tantalum aluminum carbide Ta$_{2}$AlC (P6$_{3}$/mmc), vacancy-mediated migration of zinc, occupying the Al lattice site, associated with a missing Al atom / r²SCAN / local magnetic moment on Zn in the transition state: 0 μB / V$_{rel}$ (saddle point): 0.9 Å3 / minimum Zn-Ta distance at the transition state: 2.82 angstrom / minimum Zn-Al distance at the transition state: 3.00 angstrom